When AgAl4O7 (C2/m, no. 12) (face: (6 0 -1)) is calculated with r²SCAN, the Wulff area fraction of the main facet family is 67 %, the flatness of the minimum-surface-energy crystal shape is 3.38 and the area fraction of {60−1} facets in the Wulff shape is 0.00 %.

When ordered Hf0.8Zr0.2N (I4/m, no. 87) is calculated with r²SCAN (remark: 100% if the elements aren't told apart), the Wulff area fraction of the main facet family is 67 %.

When Sr3Bi2Cu2O8 (Ccc2) is calculated with PBEsol, the Wulff area fraction of the main facet family is 85 %, the flatness of the minimum-surface-energy crystal shape is 10.86 and the Wulff shape elongation is 1.1.